PBEsol run on AgYSe2 in #156 finished: phonon ⟨Γ/ω⟩ at 300 K (PBEsol, BTE) = 6.7 %, PBEsol lattice thermal conductivity along the least conductive direction at 300 K = 0.73 W m⁻¹ K⁻¹, lattice thermal conductivity anisotropy ratio (max/min) at 300 K in PBEsol = 1.6, largest principal value of the PBEsol BTE lattice thermal conductivity tensor at 300 K = 1.17 W m⁻¹ K⁻¹, thermal-conductivity-weighted median phonon mean free path Λ_50 at 300 K (Boltzmann transport, PBEsol) = 20.6 nm, orientation-averaged κ_ph at 300 K with all elements monoisotopic, from PBEsol Boltzmann transport = 1.03 W m⁻¹ K⁻¹